Calculated properties

When an ultrathin sheet of HfS2Se2Zr (strained +1% along both in-plane axes) is calculated with DFT-PBEsol, the EA is 5.3 eV.